## In5P2AsSb2 (Cm), neutral In-on-P antisite defect, 30 atoms per supercell, pure elements as reference
GAM results
remark: doubtful
formation energy E_f: 1.9 eV

## AlGa2B2As5 (R3m), substitutional Ge on the Ga site (site 2 of 2), 1 of 6 replaced
HSE results
calculated maximum gap around the Fermi energy: 0.692 eV
calculated highest occupied to lowest unoccupied eigenvalue gap: 0.000 eV

## Ni2YbAs2 (Fmmm)
r²SCAN results
cell volume per atom: 16 Å³ per atom

## CoSI (C2/m), two-dimensional crystal, thickness 1 layer
LDA results
ionization potential (IP): 5.1 eV